Calculated properties

formula; system; method; remark; result
non-crystalline In–Ga–Zn oxide with [In]:[Ga]:[Zn] = 10:1:1; "O atom (bonded to 4 In; 3.70 Å from the defect) at interstitial H (charge +1; as a hydroxyl; nearest metals In at 2.8 Å, In at 2.9 Å, In at 2.9 Å, In at 3.0 Å and In at 3.0 Å)"; r²SCAN; "such values missed their lab check; a learned potential made the glass; includes a lasting rearrangement of the glass"; "¹⁷O QCC (C_Q) -1.48 MHz; η (EFG) 0.20"
non-crystalline In–Ga–Zn oxide with [In]:[Ga]:[Zn] = 2:3:1; "O atom (bonded to 1 In, 2 Ga and 1 Zn; 2.51 Å from the defect) at an O vacancy (charge +2; the missing O was bonded to 2 In, 1 Ga and 1 Zn; nearest metals In at 2.3 Å, Zn at 2.3 Å, In at 2.9 Å, Ga at 2.9 Å and Ga at 3.4 Å)"; HSE06 on r2SCAN geometries; "such values missed their lab check; a learned potential made the glass"; ¹⁷O QCC (C_Q) 2.17 MHz
4H-SiC (P63mc) at a substitutional In doping level of 7.6×10²⁰/cm³ (1.56% of Si lattice sites); periodic array of neutral dopants, site beside 4 C (hexagonal), at the undoped r2SCAN lattice, site symmetry 3m; r²SCAN; "not checked against measurements; another form is close in energy, and other methods may prefer it"; "mean Δa/a_0 (free cell) 0.264 %; stress-free strain along c 0.323 %; relative linear expansion perpendicular to c expected on cell optimization 0.234 %; linear lattice strain per unit dopant concentration 3.49 Å^3; calculated energy gap change attributable purely to doping-induced lattice strain -0.004 eV"
Mg_6 cluster on the clean m-HfO2(-111) surface; lowest form found, unreacted with the surface; rev-vdW-DF2; "the same calculation in r2SCAN+rVV10 missed its lab check; a larger cell may hold a lower, longer shape; a cluster changed between flat and heaped in this method"; "energy per atom relative to the bulk metal 0.44 eV; per-atom atomisation energy of the adsorbed cluster into gas-phase atoms, leaving the clean slab 0.93 eV; energy required to break up into separate 4- and 2-atom clusters on the surface 0.41 eV; energy required to break up into separate 3- and 3-atom clusters on the surface 0.07 eV"
gas-phase reaction SiI3OCH3 + HI → SiI4 + CH3OH; -; PBE0-D3(BJ)//ωB97X-D3(BJ); the same calculation in ωB97M-V missed its lab check on activation energies; activation enthalpy at 298 K relative to the separated reactants on the singlet surface 85.3 kJ/mol
O-precovered Mo(321) (10.8 O per nm²) with adsorbed Mo(C6H6)2; 1.67 nm² cell; r2SCAN+rVV10//rev-vdW-DF2; "the same calculation in rev-vdW-DF2 missed its lab check on clean surfaces; includes a transfer of charge that depends on the cell, and is probably overstated; an adsorbed state may be short-lived; it may split as it lands; an adsorbate's ring lies on the surface, and has nearly left its metal; it binds differently on the clean surface"; shift in adsorption energy vs. the clean surface (positive if weaker) 4.21 eV
amorphous Ga-Zn mixed oxide with a molar Ga-to-Zn ratio of 1:2; "O atom (bonded to 2 Ga and 1 Zn; 3.10 Å from the defect) at an O vacancy with one H 3.9 Å away (charge -1; as H on metal; the missing O was bonded to 4 Zn; the metals nearest to the vacant site are Zn at 1.6 Å, Zn at 1.8 Å, Zn at 1.9 Å, Zn at 2.1 Å and Zn at 2.9 Å)"; LAK on r2SCAN geometries; "such values missed their lab check; a learned potential made the glass; it may ionize in a larger cell; metals trap two of the electrons, and in HSE06 such forms are almost never as stable as charge +1"; ¹⁷O QCC (C_Q) 3.93 MHz
amorphous In-Ga-Zn oxide (In:Ga:Zn = 3:1:1); "O atom (bonded to 2 In and 1 Ga; 3.57 Å from the defect) at interstitial H (charge +1; as a hydroxyl; nearest metals Zn at 2.2 Å, In at 2.4 Å, In at 2.6 Å, Ga at 2.6 Å and In at 2.9 Å)"; r²SCAN; "such values missed their lab check; a learned potential made the glass"; "¹⁷O QCC (C_Q) 4.94 MHz; η (EFG) 0.49"